First-principles data

Sc₄PTeS₂ in Imma, No. 74
functional: PET-MAD-S 1.6 (machine-learned potential)
compression modulus: 86 GPa

ordered CdSe₀.₄S₀.₂Te₀.₄ in Imm2, No. 44
functional: Stillinger-Weber (force field)
compression modulus: 50 GPa

YCuOSe in P4/nmm, No. 129
functional: PBEsol
compression modulus: 93 GPa

YRuSn3 in I4mm
functional: PBEsol
compression modulus: 88 GPa

ordered ScHf₀.₅Zr₂.₅N₄ in I4/mmm, No. 139
functional: PET-OMat-S (machine-learned potential)
compression modulus: 229 GPa

Pt₄Cu₃ in I4/mmm, No. 139
functional: PBEsol
compression modulus: 233 GPa

Hf₂Ni₂Ga in P4/mbm, No. 127
functional: PBEsol
compression modulus: 159 GPa

HgGa₄Sb₄Te in R3m, No. 160
functional: SevenNet-l3i5 (machine-learned potential)
compression modulus: 26 GPa

Mo3VSe7Te in P3m1
functional: rVV10
compression modulus: 47 GPa

Li₄BaBiSb in P2/m, No. 10
functional: PET-OMAD-S+D3(BJ) (machine-learned potential)
compression modulus: 30 GPa

SrCaU2O8 in P2/m
functional: PBEsol
compression modulus: 150 GPa

ordered Mg₀.₂₅Zn₀.₂₅Hg₀.₅Se₀.₂₅Te₀.₇₅ in Pmm2, No. 25
functional: MACE-MPA-0 (machine-learned potential)
compression modulus: 37 GPa